aurostibite (AuSb<sub>2</sub>), neutral Sb-on-Au antisite defect (Sb<sub>Au</sub>), 24-atom cell, Au-rich by MACE-MPA-0 (machine-learned potential) → formation enthalpy 1.01 eV
BaSrGe2O6 (space group P4/mmm), neutral Ge vacancy, 40-atom cell, from the pure elements by PBE (remark: doubtful: it includes the strain energy of another functional's geometry) → formation enthalpy 7.31 eV
ordered In<sub>0.5</sub>Ga<sub>0.5</sub>S (space group P-6m2), neutral Ga vacancy (V<sub>Ga</sub>), 32-atom cell, from the pure elements by LDA (remark: doubtful: it includes the strain energy of another functional's geometry) → formation enthalpy 3.10 eV
Sn<sub>2</sub>GeSiO<sub>8</sub> (space group Cmm2), neutral Sn vacancy (V<sub>Sn</sub>) (site 1 of 2), 24-atom cell, from the pure elements by PBEsol → formation enthalpy 10.64 eV
Bi<sub>3</sub>Te<sub>2</sub>Se (space group P3m1), neutral Bi vacancy (V<sub>Bi</sub>) (site 4 of 6), 36-atom cell, from the pure elements by PBE+D3(BJ) (remark: doubtful) → formation enthalpy 2.25 eV
NbSi<sub>2</sub> (niobium silicide) (space group P3<sub>2</sub>12), neutral Nb-on-Si antisite defect (Nb<sub>Si</sub>), 27-atom cell, Nb-rich by PBEsol → formation enthalpy 1.28 eV
SrZrN2 (space group R-3m), neutral Sr vacancy, 28-atom cell, from the pure elements by revPBE (remark: doubtful: it includes the strain energy of another functional's geometry) → formation enthalpy 3.66 eV
RhPtAl<sub>2</sub> intermetallic (space group P4/mmm), neutral Al-on-Pt antisite defect (Al<sub>Pt</sub>), under -2.25% of biaxial strain in the (001) plane, 32-atom cell, from the pure elements by PBE (remark: doubtful: it includes the strain energy of another functional's geometry) → formation enthalpy 1.68 eV
Zr3Ti4N7 (space group C2/m), neutral Ti vacancy (site 2 of 2), 42-atom cell, from the pure elements by r2SCAN → formation enthalpy 2.71 eV
TaWSe4 (space group P-6m2), neutral W vacancy, 24-atom cell, from the pure elements by rev-vdW-DF2 → formation enthalpy 4.49 eV
TiAl<sub>2</sub> intermetallic (space group Cmcm), neutral Al vacancy (V<sub>Al</sub>) (next to 8 Al and 4 Ti), 36-atom cell, Ti-rich by r2SCAN (remark: doubtful: it includes the strain energy of another functional's geometry) → formation enthalpy 1.79 eV
InAlAsBi (space group Pmm2), neutral In-on-Al antisite, 32-atom cell, from the pure elements by vdW-DF-cx (remark: doubtful: it includes the strain energy of another functional's geometry) → formation enthalpy 0.32 eV
In<sub>3</sub>GaAl<sub>2</sub>As<sub>6</sub> (indium gallium aluminum arsenide) (space group P3m1), neutral interstitial H (H<sub>i</sub>), 36-atom cell, from the pure elements by PBEsol+D3(BJ) (remark: doubtful: it includes the strain energy of another functional's geometry) → formation enthalpy 1.23 eV
ordered Hf<sub>0.75</sub>Zr<sub>0.25</sub>O<sub>2</sub> (space group Pmm2), neutral interstitial H (H<sub>i</sub>), 24-atom cell, from the pure elements by LDA (remark: doubtful: it includes the strain energy of another functional's geometry) → formation enthalpy 2.41 eV
In2Ga2Se3Te (space group P3m1), neutral Te-on-Se antisite (site 3 of 3), 32-atom cell, from the pure elements by MACE-MPA-0+D3(BJ) (machine-learned potential) → formation enthalpy 0.41 eV
ordered Sc<sub>0.75</sub>Al<sub>0.25</sub>N (space group C2/m), neutral Sc vacancy (V<sub>Sc</sub>) (site 2 of 2), 32-atom cell, from the pure elements by PBE → formation enthalpy 8.57 eV
MoVS4 (space group P-6m2), neutral V vacancy, 24-atom cell, from the pure elements by LDA (remark: doubtful: it includes the strain energy of another functional's geometry) → formation enthalpy 5.56 eV
SiGe3N4O2 (space group P1), neutral H interstitial, 30-atom cell, from the pure elements by MACE-MPA-0 (machine-learned potential) → formation enthalpy 0.24 eV
Al<sub>2</sub>S<sub>3</sub> (aluminum sulfide) (space group R-3c), neutral S-on-Al antisite defect (S<sub>Al</sub>), 30-atom cell, S-rich by SevenNet-l3i5 (machine-learned potential) → formation enthalpy 2.13 eV
GeSi<sub>2</sub>N<sub>4</sub> (space group Cc), neutral Si-on-Ge antisite defect (Si<sub>Ge</sub>), 28-atom cell, from the pure elements by PBEsol → formation enthalpy -2.44 eV
GeBi<sub>2</sub>Te<sub>4</sub> (space group R3m), neutral Te vacancy (V<sub>Te</sub>) (next to 3 Bi and 3 Ge), 28-atom cell, from the pure elements by r2SCAN+rVV10 → formation enthalpy 1.92 eV
zinc-blende Sn<sub>0.5</sub>Ge<sub>0.5</sub>, neutral Sn vacancy (V<sub>Sn</sub>), 32-atom cell, Ge-rich by r2SCAN (remark: doubtful: it includes the strain energy of another functional's geometry) → formation enthalpy 3.65 eV
GaAl<sub>6</sub>BP<sub>8</sub> (space group P-42m), neutral Al vacancy (V<sub>Al</sub>) (site 2 of 3), 32-atom cell, from the pure elements by LDA (remark: doubtful: it includes the strain energy of another functional's geometry) → formation enthalpy 5.03 eV
Cu<sub>6</sub>ZnGe (copper zinc germanide) (space group P-6m2), neutral Zn-on-Cu antisite defect (Zn<sub>Cu</sub>) (site 2 of 2), 24-atom cell, from the pure elements by PET-OMat-S (machine-learned potential) → formation enthalpy -0.01 eV